Calculations on the reaction O-H* + AlMe3 → O-AlMe2* + CH4 (first ligand exchange) on SiO2(101) (α-cristobalite) with 2.4 trimethylsiloxy groups and 2.4 OH per nm² (slab area 1.63 nm² per cell) with transition-state theory on HSE06-D3(BJ)//r²SCAN+rVV10 with a CCSD(T) cluster correction (remark: r2SCAN+rVV10 missed its lab check on barriers) yield a base-10 log of the elementary-step rate constant, in s⁻¹, from the adsorbed initial state at 300 °C of 6.4 and a base-10 log of the elementary-step rate constant, in s⁻¹, from the adsorbed initial state at 400 °C of 7.1.